Calculated properties

Pca2₁ Hf0.5Zr0.5O2 with 3.12% Mn on cation sites, compensated by vacancies on 1.56% of O sites, no applied stress, one quasirandom Zr16Hf15MnO63 supercell, single-domain homogeneous reversal by way of the T phase (P4_2/nmc) by LDA (remark: the same calculation in r2SCAN+rVV10 missed its lab check; real films switch at far lower fields) => forward intrinsic coercive field (maximum-slope estimate from the switching path) 11.2 MV/cm, homogeneous-switching coercive field from the path's steepest slope, backward 10.0 MV/cm
polar orthorhombic HfO2 with Ce substituting for 6.25% of the cations, (111) film, -2% biaxial strain, Hf30Ce2O64 SQS cell, homogeneous polarization switching via the tetragonal phase by LDA (remark: the same calculation in r2SCAN+rVV10 missed its lab check; the tetragonal structure is distorted; real films switch at far lower fields) => forward intrinsic coercive field (maximum-slope estimate from the switching path) 20.0 MV/cm, homogeneous-switching coercive field from the path's steepest slope, backward 16.3 MV/cm
polar orthorhombic (Pca21) HfO2 with Zr on 50% of the cation sites, with the dopants filling adjacent cation planes in turn, normal to the polar phase's c axis, stress-free, Hf16Zr16O64 cell, uniform polarization reversal with the polar and spacer layers swapping roles by r2SCAN+rVV10 (remark: this method missed its lab check; another path to the same state is lower; real films switch at far lower fields) => forward intrinsic coercive field (maximum-slope estimate from the switching path) 17.0 MV/cm, homogeneous-switching coercive field from the path's steepest slope, backward 16.9 MV/cm
Pca2₁ Hf0.5Zr0.5O2 with 6.25% Sc on cation sites, compensated by vacancies on 1.56% of O sites, (111) film, +3% biaxial strain, Hf15Zr15Sc2O63 SQS cell, homogeneous polarization switching via the tetragonal phase by PBEsol (remark: the same calculation in r2SCAN+rVV10 missed its lab check; real films switch at far lower fields) => forward intrinsic coercive field (maximum-slope estimate from the switching path) 4.6 MV/cm, homogeneous-switching coercive field from the path's steepest slope, backward 4.5 MV/cm
In- and Nb-codoped o-HfO2 (Pca2₁), In at 12.5% and Nb at 12.5% of the cation sublattice, unstressed, one Hf24In4Nb4O64 SQS, uniform polarization inversion, SA-type oxygen displacement across the cation planes, Pbcm structure on the path by r2SCAN+rVV10 (remark: this method missed its lab check; real films switch at far lower fields) => forward intrinsic coercive field (maximum-slope estimate from the switching path) 17.4 MV/cm, homogeneous-switching coercive field from the path's steepest slope, backward 16.2 MV/cm
In- and Ta-codoped o-ZrO2 (Pca2₁), In at 12.5% and Ta at 12.5% of the cation sublattice, unstressed, one Zr24In4Ta4O64 SQS, uniform polarization inversion, SA-type oxygen displacement across the cation planes, Pbcm structure on the path by r2SCAN (remark: the same calculation in r2SCAN+rVV10 missed its lab check; real films switch at far lower fields) => forward intrinsic coercive field (maximum-slope estimate from the switching path) 16.4 MV/cm, homogeneous-switching coercive field from the path's steepest slope, backward 14.6 MV/cm
HfO2:Si (polar orthorhombic, Pca2_1) with Si on 6.25% of cation sites and 1.56% of O sites vacant, the vacancies uncompensated, no applied stress, one quasirandom Hf30Si2O63 supercell, single-domain homogeneous reversal by way of the T phase (P4_2/nmc) by LDA (remark: the same calculation in r2SCAN+rVV10 missed its lab check; the tetragonal structure is distorted; real films switch at far lower fields) => forward intrinsic coercive field (maximum-slope estimate from the switching path) 14.0 MV/cm, homogeneous-switching coercive field from the path's steepest slope, backward 13.3 MV/cm
wurtzite AlN with Zn on 33.3% of the cation sites and V on 16.7% of the cation sites, stress-free, one quasi-random Al24Zn16V8N48 cell, uniform polarization reversal through the layered hexagonal structure by r2SCAN+rVV10 (remark: this method missed its lab check; real films switch at far lower fields) => forward intrinsic coercive field (maximum-slope estimate from the switching path) 19.8 MV/cm, homogeneous-switching coercive field from the path's steepest slope, backward 19.9 MV/cm
Pca2₁ Hf0.5Zr0.5O2 with 6.25% Sm on cation sites, compensated by vacancies on 1.56% of O sites, no applied stress, one quasirandom Hf15Zr15Sm2O63 supercell, single-domain homogeneous reversal by way of the T phase (P4_2/nmc) by PBEsol (remark: the same calculation in r2SCAN+rVV10 missed its lab check; the tetragonal structure is distorted; real films switch at far lower fields) => forward intrinsic coercive field (maximum-slope estimate from the switching path) 10.7 MV/cm, homogeneous-switching coercive field from the path's steepest slope, backward 7.4 MV/cm
Pca2₁ HfO2 with 12.5% Fe on cation sites, compensated by vacancies on 3.12% of O sites, unstressed, one Hf28Fe4O62 SQS, uniform polarization inversion, SA-type oxygen displacement across the cation planes, Pbcm structure on the path by PBEsol (remark: the same calculation in r2SCAN+rVV10 missed its lab check; includes an atom's hop to another site; real films switch at far lower fields) => forward intrinsic coercive field (maximum-slope estimate from the switching path) 17.0 MV/cm, homogeneous-switching coercive field from the path's steepest slope, backward 14.5 MV/cm
wurtzite Al0.83Sc0.17N containing 8.33 at.% gadolinium relative to total cations, no applied stress, one quasirandom Al36Sc8Gd4N48 supercell, single-domain homogeneous reversal by way of the h-BN-type structure by LDA (remark: the same calculation in r2SCAN+rVV10 missed its lab check; real films switch at far lower fields) => forward intrinsic coercive field (maximum-slope estimate from the switching path) 17.0 MV/cm, homogeneous-switching coercive field from the path's steepest slope, backward 17.2 MV/cm
wurtzite-type AlN with magnesium substituted on 12.5% and silicon on 12.5% of the cation sites, no applied stress, one quasirandom Al36Mg6Si6N48 supercell, single-domain homogeneous reversal by way of the h-BN-type structure by r2SCAN (remark: the same calculation in r2SCAN+rVV10 missed its lab check; real films switch at far lower fields) => forward intrinsic coercive field (maximum-slope estimate from the switching path) 33.1 MV/cm, homogeneous-switching coercive field from the path's steepest slope, backward 32.6 MV/cm